DFT results

Within LDA, a substitutional sulfur impurity at the arsenic site (next to 3 Al and 1 In) in In2Al4As3Sb3 in P1 (1/6 substitution) (remark: doubtful: it includes the strain energy of another functional's geometry) is found to have a substitution energy of 0.00 eV.
Within SG4, a substitutional niobium impurity at the antimony site (site 1 of 2) in Sc4Sb3Se in Cmmm (1/12 substitution) (remark: doubtful: it includes the strain energy of another functional's geometry) is found to have a substitution energy of 4.39 eV.